Q: What does r2SCAN give for Ti$_5$Al$_2$C$_3$ in R$\bar{3}$m, No. 166?
A: The electronic DOS in a window of about ±0.2 eV centered on the Fermi energy is 0.293 states/eV per atom.

Task: estimate the LDA result for ZrCrN2 in P4/mmm.
Answer: electronic DOS in a window of about ±0.2 eV centered on the Fermi energy 0.392 states/eV per atom, Fermi velocity averaged over the Fermi surface 5.340 10⁵ m/s, spin polarization near the Fermi level 10.26 % and highest spin moment of any atom 2.491 Bohr magnetons

Q: What does RPBE give for HfTaZr2Si4 in Pmmm (on the lattice of HfTaTi2Si4)?
A: The electronic DOS in a window of about ±0.2 eV centered on the Fermi energy is 0.485 states/eV per atom.

Task: estimate the LDA result for Li$_2$I$_3$ in R$\bar{3}$c, No. 167.
Answer: electronic DOS in a window of about ±0.2 eV centered on the Fermi energy 0.975 states/eV per atom

Q: What does PBE give for titanium monosilicide in Cmmm, No. 65?
A: The electronic DOS in a window of about ±0.2 eV centered on the Fermi energy is 0.581 states/eV per atom.

Q: What does PBEsol give for Nb$_3$N$_2$ in R$\bar{3}$m, No. 166 (fixed Hf$_3$N$_2$ cell)?
A: The electronic DOS in a window of about ±0.2 eV centered on the Fermi energy is 0.499 states/eV per atom.

Task: estimate the LDA (VWN) result for Ni4N in Pm-3m (-1% biaxial strain in the (110) plane).
Answer: electronic DOS in a window of about ±0.2 eV centered on the Fermi energy 1.565 states/eV per atom, spin polarization near the Fermi level -37.53 % and highest spin moment of any atom 0.574 Bohr magnetons

Q: What does r2SCAN give for Ni$_6$Ag$_2$BiSb in Pmm2, No. 25?
A: The electronic DOS in a window of about ±0.2 eV centered on the Fermi energy is 0.710 states/eV per atom.

Task: estimate the r2SCAN result for Ti$_3$Ag in Pm$\bar{3}$m, No. 221 (ε$_{biax}$ = +2% in the (001) plane, all other strains zero).
Answer: electronic DOS in a window of about ±0.2 eV centered on the Fermi energy 1.701 states/eV per atom, Fermi velocity averaged over the Fermi surface 1.552 10⁵ m/s and highest spin moment of any atom 0.002 Bohr magnetons

Task: estimate the rev-vdW-DF2 result for 1T-platinum diselenide (uniaxially strained by +1% along [0001]).
Answer: electronic DOS in a window of about ±0.2 eV centered on the Fermi energy 0.204 states/eV per atom, Fermi velocity averaged over the Fermi surface 3.905 10⁵ m/s, E$_{strained}$ − E$_{unstrained}$ 0.152 meV/atom and σ$_{uniaxial}$ (tensile > 0) 0.259 GPa

Task: estimate the LDA result for HfReS2Se2 in P-6m2 (+3.6% biaxial strain in the (0001) plane).
Answer: electronic DOS in a window of about ±0.2 eV centered on the Fermi energy 0.378 states/eV per atom

Task: estimate the PBEsol result for In$_2$BSb$_3$ in P$\bar{3}$m1, No. 164 (biaxially strained by +1% in the (11$\bar{2}$0) plane).
Answer: electronic DOS in a window of about ±0.2 eV centered on the Fermi energy 0.441 states/eV per atom and average in-plane stress (tensile positive) 0.928 GPa

Task: estimate the PBEsol result for CoNi$_3$Ge$_2$Si$_2$ in Pm, No. 6 (fixed PdNi$_3$Ge$_2$Si$_2$ cell).
Answer: electronic DOS in a window of about ±0.2 eV centered on the Fermi energy 0.322 states/eV per atom

Task: estimate the r2SCAN result for L12 MnPt3 in Pm-3m.
Answer: electronic DOS in a window of about ±0.2 eV centered on the Fermi energy 0.680 states/eV per atom, Fermi velocity averaged over the Fermi surface 4.916 10⁵ m/s, spin polarization near the Fermi level 22.72 % and highest spin moment of any atom 4.005 Bohr magnetons
Experimentally, MnPt3 (Pm-3m) has an ordered moment of 3.6 μB (Cu3Au type, for Mn, 77 K, atomically ordered).

Q: What does PBEsol give for HfNb$_2$O$_6$ in I4/mmm, No. 139?
A: The electronic DOS in a window of about ±0.2 eV centered on the Fermi energy is 0.936 states/eV per atom.

Q: What does PBEsol give for Ag$_2$CuAl in P3m1, No. 156 (uniaxially strained by -1.6% along [11$\bar{2}$0])?
A: The electronic DOS in a window of about ±0.2 eV centered on the Fermi energy is 0.206 states/eV per atom, the E$_{strained}$ − E$_{unstrained}$ is 1.878 meV/atom and the σ$_{uniaxial}$ (tensile > 0) is -2.379 GPa.

Q: What does PBE+U give for LaFeTi$_2$O$_6$ in I$\bar{4}$2m, No. 121?
A: The electronic DOS in a window of about ±0.2 eV centered on the Fermi energy is 0.379 states/eV per atom, the spin polarization near the Fermi level is -11.05 % and the highest spin moment of any atom is 3.622 Bohr magnetons.

Q: What does PBEsol give for Co$_3$Au in Pm$\bar{3}$m, No. 221 (+4.5% uniaxial deformation along [111], cell otherwise fixed)?
A: The electronic DOS in a window of about ±0.2 eV centered on the Fermi energy is 1.106 states/eV per atom, the Fermi velocity averaged over the Fermi surface is 3.075 10⁵ m/s, the spin polarization near the Fermi level is -75.20 %, the highest spin moment of any atom is 1.830 Bohr magnetons, the E$_{strained}$ − E$_{unstrained}$ is 27.59 meV/atom and the σ$_{uniaxial}$ (tensile > 0) is 15.13 GPa.

Q: What does PBEsol+SOC give for ordered NbSe$_{0.5}$S$_{0.5}$ in P$\bar{6}$m2, No. 187 (fixed V$_2$SeS cell)?
A: The electronic DOS in a window of about ±0.2 eV centered on the Fermi energy is 0.557 states/eV per atom and the Fermi velocity averaged over the Fermi surface is 5.456 10⁵ m/s.

Q: What does rev-vdW-DF2 give for SnZn$_3$Se$_4$ in P4/mmm, No. 123 (remark: doubtful)?
A: The electronic DOS in a window of about ±0.2 eV centered on the Fermi energy is 0.206 states/eV per atom.

Q: What does PBE give for MgCu$_2$ in P6/mmm, No. 191 (remark: doubtful)?
A: The electronic DOS in a window of about ±0.2 eV centered on the Fermi energy is 0.390 states/eV per atom and the Fermi velocity averaged over the Fermi surface is 8.740 10⁵ m/s.

Task: estimate the PBE result for KTiOTe in Pmm2, No. 25 (biaxially strained by +2% in the (010) plane).
Answer: electronic DOS in a window of about ±0.2 eV centered on the Fermi energy 0.530 states/eV per atom, Fermi velocity averaged over the Fermi surface 1.729 10⁵ m/s, spin polarization near the Fermi level 82.56 %, highest spin moment of any atom 0.886 Bohr magnetons, E$_{strained}$ − E$_{unstrained}$ 4.352 meV/atom and average in-plane stress (tensile positive) 1.275 GPa

Q: What does LDA give for InGa3N3As in Cm?
A: The electronic DOS in a window of about ±0.2 eV centered on the Fermi energy is 0.075 states/eV per atom, the G$_H$ is 59.12 GPa, the polycrystalline Young's modulus (Hill) is 154.1 GPa, the Poisson's ratio from the Hill-averaged bulk and shear moduli is 0.303, the H$_V$ (empirical estimate) is 8.927 GPa and the v$_L$ (polycrystal) is 5.784 km/s.

Q: What does PBEsol give for NbSi$_4$C$_3$Ge$_2$ in P3m1, No. 156?
A: The electronic DOS in a window of about ±0.2 eV centered on the Fermi energy is 0.389 states/eV per atom.